Calculated properties

With MACE-MPA-0 (machine-learned potential), we obtain for chalcopyrite cadmium silicon arsenide (applied [110]–[001] shear of +4.5%) a lowest optical phonon frequency at Γ (imaginary shown as negative) of 44.72 cm-1.
With MACE-MPA-0 (machine-learned potential), we obtain for orthorhombic Y2BaS2Se2 (space group Cccm) a lowest optical phonon frequency at Γ (imaginary shown as negative) of -50.53 cm-1.
Calculations on monoclinic HgCd2MgTe4 (space group Pm) with r2SCAN meta-GGA yield a lowest optical phonon frequency at Γ (imaginary shown as negative) of 21.31 cm-1.
With r2SCAN meta-GGA, we obtain for tetragonal SnPb4S3Se2 (space group I4mm) a lowest optical phonon frequency at Γ (imaginary shown as negative) of -32.61 cm-1.
Calculations on VHfS4 (space group P-6m2) with r²SCAN+D3(BJ) yield a lowest optical phonon frequency at Γ (imaginary shown as negative) of 25.27 cm-1.
Calculations on hexagonal diamond silicon (space group P6_3/mmc) (+1% [0001] uniaxial strain) with WC yield a lowest optical phonon frequency at Γ (imaginary shown as negative) of 97.20 cm-1.
With HSE06 hybrid DFT, we obtain for Sr2ThCu2S5 (space group C2/m) a lowest optical phonon frequency at Γ (imaginary shown as negative) of 48.25 cm-1.
With r2SCAN meta-GGA, we obtain for orthorhombic Hg5S2Te3 (space group Imm2) a lowest optical phonon frequency at Γ (imaginary shown as negative) of 14.00 cm-1.
With r2SCAN meta-GGA, we obtain for Mg3ZnGe2O8 (space group P-3m1) a lowest optical phonon frequency at Γ (imaginary shown as negative) of 121.4 cm-1, a directionally averaged lattice thermal conductivity κL at 300 K of 4.017 W m-1 K-1, a κL (⊥ c, 300 K) of 3.092 W m-1 K-1, a phonon thermal conductivity along the c-axis at 300 K of 5.865 W m-1 K-1 and an average κL at 300 K (isotopically pure) of 4.104 W m-1 K-1.
With PET-MAD-S 1.6 (machine-learned potential), we obtain for tetragonal TaLiN2 (space group I-42d) (in the unit cell of LiVN2) a lowest optical phonon frequency at Γ (imaginary shown as negative) of 166.2 cm-1.
Calculations on YCu4Si2 (space group I4/mmm) with PET-OMat-S (machine-learned potential) yield a lowest optical phonon frequency at Γ (imaginary shown as negative) of 24.45 cm-1.
With EAM (force field), we obtain for rhombohedral W4Ta (space group R-3m) a lowest optical phonon frequency at Γ (imaginary shown as negative) of 138.1 cm-1.
With PET-OMAD-S (machine-learned potential), we obtain for tetragonal SnCu2BeTe4 (space group I-42m) a lowest optical phonon frequency at Γ (imaginary shown as negative) of 54.97 cm-1.
With r2SCAN meta-GGA, we obtain for monoclinic GaInS2 (space group P2_1/m) ((010) in-plane biaxial strain of +0.8%) a lowest optical phonon frequency at Γ (imaginary shown as negative) of 35.44 cm-1.
With EAM (force field), we obtain for cubic AlNiFeTi (space group F-43m) ((001) in-plane biaxial strain of +4.5%) a lowest optical phonon frequency at Γ (imaginary shown as negative) of 162.8 cm-1.
Calculations on rhombohedral AlCdPSe (space group R3m) (in the unit cell of ZnAlPSe) with GGA-PBEsol yield a lowest optical phonon frequency at Γ (imaginary shown as negative) of 28.76 cm-1.